Simulation summary

heavily doped GaP (F-43m) with 3.12% substitution of P by O ([O] = 7.7×10²⁰ cm⁻³), periodic neutral impurities, r2SCAN lattice of the undoped host, spin-orbit coupling neglected
functional: TASK on r2SCAN geometries
remark: not checked against measurements; one dopant per cell can't show mixed charge states
free-carrier-to-dopant ratio n_free/N_dop (carriers in host bands): 0.00

heavily doped AlAs (F-43m) with 1.56% substitution of As by O ([O] = 3.4×10²⁰ cm⁻³), periodic impurity array (q = 0), undoped r2SCAN latt. params., site sym. 3m, w/o SOC
functional: TASK on r2SCAN geometries
remark: not checked against measurements; one dopant per cell can't show mixed charge states
free-carrier-to-dopant ratio n_free/N_dop (carriers in host bands): 0.00

La-doped InGaZnO4 (R3m, 6.25% of In sites, 7.7×10²⁰ cm⁻³), ordered uncharged dopants in a crystal with separate gallium and zinc layers, r2SCAN-optimized lattice of the undoped material, spin-orbit effects ignored
functional: LAK on r2SCAN geometries
remark: not checked against measurements
free-carrier-to-dopant ratio n_free/N_dop (carriers in host bands): 0.00

HfS2 (P-3m1) with V on 4.17% of the Hf sites (6.2×10²⁰ cm⁻³), bulk layered crystal, periodic array of neutral dopants, at the undoped r2SCAN+rVV10 lattice, no spin-orbit coupling
functional: LAK on r2SCAN+rVV10 geometries
remark: not checked against measurements; one dopant per cell can't show mixed charge states
free-carrier-to-dopant ratio n_free/N_dop (carriers in host bands): 0.00

aluminum-doped Ga2O3 in the α (R-3c) phase (Al on 6.25% of Ga sites, 2.6×10²¹ Al atoms per cm³), periodic neutral impurities, r2SCAN lattice of the undoped host, spin-orbit coupling neglected
functional: LAK on r2SCAN geometries
remark: not checked against measurements
free-carrier-to-dopant ratio n_free/N_dop (carriers in host bands): 0.00

1.56 at.% O-substituted Si (Fd-3m, impurity density 7.7×10²⁰ cm⁻³), periodically arranged neutral dopants, cell fixed to the undoped r2SCAN one, site point group mm2, spin-orbit interaction omitted
functional: LAK on r2SCAN geometries
remark: not checked against measurements; one dopant per cell can't show mixed charge states
free-carrier-to-dopant ratio n_free/N_dop (carriers in host bands): 0.00

2H-MoTe2 (P63/mmc) with Re on 3.12% of the Mo sites (4.1×10²⁰ cm⁻³), bulk layered crystal, periodic array of neutral dopants, at the undoped r2SCAN+rVV10 lattice, site symmetry mm2, no spin-orbit coupling
functional: TASK on r2SCAN+rVV10 geometries
remark: not checked against measurements; another form is close in energy, and other methods may prefer it; one dopant per cell can't show mixed charge states
free-carrier-to-dopant ratio n_free/N_dop (carriers in host bands): 0.00

heavily doped InAs (F-43m) with 1.56% substitution of In by Tl ([Tl] = 2.8×10²⁰ cm⁻³), periodic doping, neutral charge state, lattice vectors held at pristine r2SCAN+rVV10 values, SOC off
functional: r²SCAN
remark: not checked against measurements
free-carrier-to-dopant ratio n_free/N_dop (carriers in host bands): 0.00

MgZnO2 in space group Pmc2₁ doped to 2.6×10²¹ cm⁻³ with Zr on the Mg sublattice (12.5% of sites), ordered (non-random) alloy, ordered array of neutral dopants, undoped-host r2SCAN cell, site point group Cs, SOC off
functional: LAK on r2SCAN geometries
remark: not checked against measurements; the host is distorted throughout the cell; another form is close in energy, and other methods may prefer it; one dopant per cell can't show mixed charge states
free-carrier-to-dopant ratio n_free/N_dop (carriers in host bands): 0.00

heavily doped GaSb (F-43m) with 3.12% substitution of Sb by Bi ([Bi] = 5.5×10²⁰ cm⁻³), periodic doping, neutral charge state, lattice vectors held at pristine r2SCAN+rVV10 values, SOC off
functional: r²SCAN
remark: not checked against measurements
free-carrier-to-dopant ratio n_free/N_dop (carriers in host bands): 0.00

heavily doped AlSb (F-43m) with 3.12% substitution of Al by C ([C] = 5.4×10²⁰ cm⁻³), periodic doping, neutral charge state, lattice vectors held at pristine r2SCAN+rVV10 values, SOC off
functional: TASK on r2SCAN geometries
remark: not checked against measurements; one dopant per cell can't show mixed charge states
free-carrier-to-dopant ratio n_free/N_dop (carriers in host bands): 0.00

AlSb (space group F-43m) doped with O to 1.1×10²¹ cm⁻³ (6.25% substitution of Sb), neutral dopant array, unrelaxed cell (undoped r2SCAN+rVV10 lattice), site symmetry 3m, SOC off
functional: LAK on r2SCAN geometries
remark: not checked against measurements; one dopant per cell can't show mixed charge states
free-carrier-to-dopant ratio n_free/N_dop (carriers in host bands): 0.00